When TcSbAs23Te23Se24 (P1) is calculated with r²SCAN+rVV10, the formation energy is -0.03 eV atom⁻¹.
When CFeNaO6Se (R3) is calculated with r²SCAN+U, the formation energy is -1.49 eV atom⁻¹.
We ran r²SCAN on Al4B32BaGe2TiW29 (Cm) and found that its theoretical energy band gap is 0.00 eV.
We ran r²SCAN+rVV10 on Cs4Bi2O5 (C2/m) and found that its magnetic moment is 0.00 μB per atom.